Formula; Case; Method; Remark; Result
the aqueous cleavage of the Ti-O bond of Ti(OH)3-OTi(OH)3 (a cluster model of TiO2) by H2PO4⁻; 3 further explicit waters, etchant at 1 mol/L, a path on which the metal first binds the new group; ωB97M-V/SMD//B3LYP-D4; "this method missed its lab check; includes the metal's uptake of water; the metal may hold too few waters; forms with a further bridge, which can be much lower, were left out"; "electronic energy of the third intermediate relative to the separated reactants (with the bond whole and a new group other than water on the metal) -95.5 kJ/mol; ΔE_elec of TS4 (Ti–O cleavage) vs. separated reactants -61.8 kJ/mol; electronic energy of the fourth intermediate relative to the separated reactants (with the bond whole and a new group other than water on the metal) -78.3 kJ/mol; electronic energy of TS5 (Ti–O bond cleavage) relative to the separated reactants -67.4 kJ/mol; electronic energy ΔE of the product complex referenced to the free reactants -68.6 kJ/mol"
the aqueous cleavage of the Si-N bond of Si(NH2)3-NHBH2 (a cluster model of SiBN) by HF with H3O⁺; 3 further explicit waters, etchant at 1 mol/L, its parts already together, associative path; ωB97M-V/SMD//B3LYP-D4; this method missed its lab check; "electronic energy of the third intermediate (an adduct) with respect to the isolated reactants -182.1 kJ/mol; electronic energy of the fourth transition state relative to the separated reactants (Si-F forms) -168.4 kJ/mol; IM4 adduct electronic energy relative to the sum of the isolated reactant energies -258.4 kJ/mol; electronic energy of the fifth transition state relative to the separated reactants (Si-N breaks and 2 H transfers) -133.6 kJ/mol; electronic energy ΔE of the product complex referenced to the free reactants -251.6 kJ/mol"
H2SO4-facilitated splitting of the Si–N linkage of Si(NH2)3-N(SiH3)2 (a molecular model of silicon nitride) by water in aqueous media; 3 more waters included explicitly, 1 mol dm⁻³ etchant with its components already associated, proceeds associatively; ωB97M-V/SMD//B3LYP-D4; this method missed its lab check; "electronic energy of the third intermediate (an adduct) with respect to the isolated reactants -127.2 kJ/mol; ΔE_elec of TS4 (Si–N cleavage) vs. separated reactants -109.8 kJ/mol; electronic energy ΔE of the product complex referenced to the free reactants -212.7 kJ/mol"
aqueous cleavage of the Si-O bond of SiF3-OB(OH)3⁻ (a cluster model of borosilicate glass) by F⁻; plus 3 explicit H2O, etchant conc. 1 M, proceeding associatively; ωB97M-V/SMD//B3LYP-D4; "this method missed its lab check; continuum solvation is poor at so high a charge"; "electronic energy of the third intermediate (an adduct) with respect to the isolated reactants -95.0 kJ/mol; ΔE_elec of TS4 (Si–O cleavage) vs. separated reactants -61.7 kJ/mol; electronic energy ΔE of the product complex referenced to the free reactants -84.5 kJ/mol"
aqueous cleavage of the B-N bond of B(NH2)(OH)-NHB(NH2)2 (a cluster model of boron nitride) by HF2⁻; plus 3 explicit H2O, etchant conc. 1 M, proceeding associatively; ωB97M-V/SMD//B3LYP-D4; this method missed its lab check; "electronic energy of the third intermediate (an adduct) with respect to the isolated reactants -55.4 kJ/mol; ΔE_elec of TS4 (B–N cleavage) vs. separated reactants -28.1 kJ/mol; electronic energy ΔE of the product complex referenced to the free reactants -113.4 kJ/mol"
H3PO4-assisted hydrolysis of the Si–N bond in SiH2(NH2)-NHSiH3 (a cluster model of H-rich nitride or polysilazane) in aqueous solution; plus 3 explicit H2O, etchant conc. 1 M, proceeding associatively; ωB97M-V/SMD//B3LYP-D4; this method missed its lab check; "electronic energy of the third intermediate (an adduct) with respect to the isolated reactants -103.9 kJ/mol; ΔEel(TS4, H transfer) vs. separated reactants -100.5 kJ/mol; IM4 adduct electronic energy relative to the sum of the isolated reactant energies -107.8 kJ/mol; electronic energy of TS5 (Si–O bond cleavage) relative to the separated reactants -94.8 kJ/mol; ΔEel(INT5, adduct) vs. separated reactants -111.2 kJ/mol; electronic energy ΔE of the product complex referenced to the free reactants -125.2 kJ/mol"
the aqueous cleavage of the Si-N bond of Si(NH2)3-N(CH3)SiH3 (a cluster model of SiCN) by H3PO4; 3 further explicit waters, etchant at 1 mol/L, associative path; ωB97M-V/SMD//B3LYP-D4; this method missed its lab check; "electronic energy of the third intermediate (an adduct) with respect to the isolated reactants -147.4 kJ/mol; ΔE_elec of TS4 (Si–N cleavage) vs. separated reactants -110.6 kJ/mol; electronic energy ΔE of the product complex referenced to the free reactants -129.2 kJ/mol"
aqueous cleavage of the Si-O bond of Si(OSiH3)F2-OSiH3 (a cluster model of SiO2) by water (helped by NH4⁺); plus 3 explicit H2O, etchant conc. 1 M, proceeding associatively; ωB97M-V/SMD//B3LYP-D4; this method missed its lab check; "electronic energy of the third intermediate (an adduct) with respect to the isolated reactants -23.7 kJ/mol; IM4 adduct electronic energy relative to the sum of the isolated reactant energies -21.9 kJ/mol; ΔE_elec of TS4 (Si–O cleavage) vs. separated reactants -15.8 kJ/mol; electronic energy ΔE of the product complex referenced to the free reactants -30.6 kJ/mol"
rupture of the Si–N linkage upon HF2⁻ attack on Si(NH2)3–NHSiH3 (a molecular model of silicon nitride) in aqueous media; plus 3 explicit H2O, etchant conc. 1 M, proceeding associatively; ωB97M-V/SMD//B3LYP-D4; this method missed its lab check; "electronic energy of the third intermediate (an adduct) with respect to the isolated reactants -68.5 kJ/mol; ΔE_elec of TS4 (Si–N cleavage) vs. separated reactants -57.3 kJ/mol; electronic energy ΔE of the product complex referenced to the free reactants -102.4 kJ/mol"
Si–N bond cleavage by HF at Si(NH2)2-NH in the Si(NH2)2NH(SiH2NH)2 ring (silicon nitride cluster model) in aqueous solution; plus 3 explicit H2O, etchant conc. 1 M, proceeding associatively; ωB97M-V/SMD//B3LYP-D4; this method missed its lab check; "electronic energy of the third intermediate (an adduct) with respect to the isolated reactants -82.7 kJ/mol; IM4 adduct electronic energy relative to the sum of the isolated reactant energies -82.6 kJ/mol; ΔE_elec of TS4 (Si–N cleavage) vs. separated reactants -75.6 kJ/mol; electronic energy ΔE of the product complex referenced to the free reactants -152.5 kJ/mol"
breaking of the Si-N bond of the SiN_x model cluster Si(NH2)(OH)2-NH2 by the HF/H3O⁺ pair in water; 3 more waters included explicitly, 1 mol dm⁻³ etchant with its components already associated, proceeds associatively; ωB97M-V/SMD//B3LYP-D4; this method missed its lab check; "electronic energy of the third intermediate (an adduct) with respect to the isolated reactants -189.0 kJ/mol; ΔE_elec of TS4 (Si–O cleavage) vs. separated reactants -169.3 kJ/mol; IM4 adduct electronic energy relative to the sum of the isolated reactant energies -204.5 kJ/mol; electronic energy of the fifth transition state relative to the separated reactants (Si-N breaks and H transfer) -138.0 kJ/mol; electronic energy ΔE of the product complex referenced to the free reactants -239.3 kJ/mol"
aqueous-phase scission of the niobium–oxygen bond in NbO(OH)2-ONbO(OH)2 (a molecular model for Nb2O5) by the HF2⁻ ion; 3 extra explicit H2O, [etchant] = 1 M, incoming ligand coordinates to the metal first; ωB97M-V/SMD//B3LYP-D4; "this method missed its lab check; includes the metal's uptake of water; the metal may hold too few waters; forms with a further bridge, which can be much lower, were left out"; "electronic energy of the third intermediate relative to the separated reactants (with the bond whole and a new group other than water on the metal) -160.2 kJ/mol; ΔE_elec of TS4 (Nb–O cleavage) vs. separated reactants -131.0 kJ/mol; electronic energy ΔE of the product complex referenced to the free reactants -127.0 kJ/mol"
rupture of the Si–N linkage upon NH2O⁻ attack on Si(NH2)2F–NHSiH3 (a molecular model of silicon nitride) in aqueous media; plus 3 explicit H2O, etchant conc. 1 M, proceeding associatively; ωB97M-V/SMD//B3LYP-D4; this method missed its lab check; "electronic energy of the third intermediate (an adduct) with respect to the isolated reactants -77.4 kJ/mol; ΔEel(TS4, H transfer) vs. separated reactants -49.1 kJ/mol; IM4 adduct electronic energy relative to the sum of the isolated reactant energies -60.5 kJ/mol; electronic energy ΔE of the product complex referenced to the free reactants -113.7 kJ/mol"
the aqueous cleavage of the Si-N bond of Si(NH2)F2-NHSiH3 (a cluster model of silicon nitride) by F⁻; 3 further explicit waters, etchant at 1 mol/L, associative path; ωB97M-V/SMD//B3LYP-D4; this method missed its lab check; "electronic energy of the third intermediate (an adduct) with respect to the isolated reactants -100.4 kJ/mol; electronic energy of the fourth transition state relative to the separated reactants (Si-F forms) -59.6 kJ/mol; IM4 adduct electronic energy relative to the sum of the isolated reactant energies -110.5 kJ/mol; electronic energy of the fifth transition state relative to the separated reactants (H transfer) -80.3 kJ/mol; ΔEel(INT5, adduct) vs. separated reactants -85.3 kJ/mol; electronic energy of the sixth transition state relative to the separated reactants (H transfer) -70.3 kJ/mol"
HF2⁻-induced splitting of the Y–O bond in a water-solvated yttrium silicate cluster (Y(OH)2(H2O)-OSi(OH)3); 3 extra explicit H2O, [etchant] = 1 M, incoming ligand coordinates to the metal first; ωB97M-V/SMD//B3LYP-D4; "this method missed its lab check; includes the metal's uptake of water; the metal may hold too few waters; forms with a further bridge, which can be much lower, were left out"; "electronic energy of the third intermediate relative to the separated reactants (with the bond whole and a new group other than water on the metal) -174.4 kJ/mol; ΔE_elec of TS4 (Y–O cleavage) vs. separated reactants -153.7 kJ/mol; electronic energy ΔE of the product complex referenced to the free reactants -160.5 kJ/mol"
the aqueous cleavage of the Nb-O bond of NbO(OH)2-ONbO(OH)2 (a cluster model of Nb2O5) by H3PO4; 3 further explicit waters, etchant at 1 mol/L, a path on which the metal first binds the new group; ωB97M-V/SMD//B3LYP-D4; "this method missed its lab check; includes the metal's uptake of water; the metal may hold too few waters; forms with a further bridge, which can be much lower, were left out"; "electronic energy of the third intermediate relative to the separated reactants (with the bond whole and a new group other than water on the metal) -124.1 kJ/mol; ΔE_elec of TS4 (Nb–O cleavage) vs. separated reactants -82.0 kJ/mol; electronic energy ΔE of the product complex referenced to the free reactants -81.7 kJ/mol"
the aqueous cleavage of the Si-N bond of Si(NH2)2F-NHSiH3 (a cluster model of silicon nitride) by water; 6 further explicit waters, in pure water, associative path; ωB97M-V/SMD//B3LYP-D4; this method missed its lab check; "electronic energy of the third intermediate (an adduct) with respect to the isolated reactants -98.9 kJ/mol; ΔEel(TS4, H transfer) vs. separated reactants -38.6 kJ/mol; IM4 adduct electronic energy relative to the sum of the isolated reactant energies -45.7 kJ/mol; electronic energy of the fifth transition state relative to the separated reactants (H transfer) -45.4 kJ/mol; ΔEel(INT5, adduct) vs. separated reactants -62.1 kJ/mol; electronic energy of the sixth transition state relative to the separated reactants (Si-N breaks) -38.1 kJ/mol"
aqueous Si(OSiH3)F2-OSiH3 + NH3 reaction (Si–O cleavage, SiO2 cluster model); plus 3 explicit H2O, etchant conc. 1 M, proceeding associatively; ωB97M-V/SMD//B3LYP-D4; this method missed its lab check; "electronic energy of the third intermediate (an adduct) with respect to the isolated reactants -47.9 kJ/mol; ΔE_elec of TS4 (Si–O cleavage) vs. separated reactants -36.2 kJ/mol; electronic energy ΔE of the product complex referenced to the free reactants -59.0 kJ/mol"
acid-hydrolytic rupture of the Si–N linkage of Si(NHSiH3)2F-NHSiH3 (a molecular model of silicon nitride) by H3O⁺ in aqueous media; plus 3 explicit H2O, etchant conc. 1 M, proceeding associatively; ωB97M-V/SMD//B3LYP-D4; this method missed its lab check; "electronic energy of the third intermediate (an adduct) with respect to the isolated reactants -74.8 kJ/mol; ΔE_elec of TS4 (Si–N cleavage) vs. separated reactants -47.5 kJ/mol; electronic energy ΔE of the product complex referenced to the free reactants -116.3 kJ/mol"
the aqueous cleavage of the Si-N bond of Si(NH2)F2-NHSiH3 (a cluster model of silicon nitride) by water; 3 further explicit waters, in pure water, associative path; ωB97M-V/SMD//B3LYP-D4; this method missed its lab check; "electronic energy of the third intermediate (an adduct) with respect to the isolated reactants -95.3 kJ/mol; electronic energy of the fourth transition state relative to the separated reactants (Si-O forms) -55.9 kJ/mol; IM4 adduct electronic energy relative to the sum of the isolated reactant energies -68.4 kJ/mol; electronic energy of the fifth transition state relative to the separated reactants (2 H transfers) -35.2 kJ/mol; ΔEel(INT5, adduct) vs. separated reactants -115.1 kJ/mol; electronic energy of the sixth transition state relative to the separated reactants (Si-N breaks) -84.9 kJ/mol"
the aqueous cleavage of the Si-N bond of Si(NH2)3-NHSi(OH)3 (a cluster model of silicon nitride) by HF; 3 further explicit waters, etchant at 1 mol/L, associative path; ωB97M-V/SMD//B3LYP-D4; this method missed its lab check; "electronic energy of the third intermediate (an adduct) with respect to the isolated reactants -88.4 kJ/mol; ΔE_elec of TS4 (Si–N cleavage) vs. separated reactants -84.3 kJ/mol; electronic energy ΔE of the product complex referenced to the free reactants -163.8 kJ/mol"
H2SO4-facilitated splitting of the Si–N linkage of Si(NHSiH3)3-NH2 (a molecular model of silicon nitride) by water in aqueous media; 3 more waters included explicitly, 1 mol dm⁻³ etchant with its components already associated, proceeds associatively; ωB97M-V/SMD//B3LYP-D4; this method missed its lab check; "electronic energy of the third intermediate (an adduct) with respect to the isolated reactants -123.8 kJ/mol; ΔE_elec of TS4 (Si–N cleavage) vs. separated reactants -85.5 kJ/mol; electronic energy ΔE of the product complex referenced to the free reactants -144.1 kJ/mol"
rupture of the Si–N linkage upon HF2⁻ attack on Si(NH2)2F–NHSiH3 (a molecular model of silicon nitride) in aqueous media; plus 6 explicit H2O, etchant conc. 1 M, proceeding associatively; ωB97M-V/SMD//B3LYP-D4; this method missed its lab check; "electronic energy of the third intermediate (an adduct) with respect to the isolated reactants -74.2 kJ/mol; ΔE_elec of TS4 (Si–N cleavage) vs. separated reactants -45.7 kJ/mol; electronic energy ΔE of the product complex referenced to the free reactants -128.6 kJ/mol"
F⁻-induced Si–N bond scission in Si(NHSiH3)F2-NHSiH3 (a cluster representing silicon nitride) in water; plus 3 explicit H2O, etchant conc. 1 M, proceeding associatively; ωB97M-V/SMD//B3LYP-D4; this method missed its lab check; "electronic energy of the third intermediate (an adduct) with respect to the isolated reactants -86.3 kJ/mol; ΔE_elec of TS4 (Si–N cleavage) vs. separated reactants -73.2 kJ/mol; electronic energy ΔE of the product complex referenced to the free reactants -112.1 kJ/mol"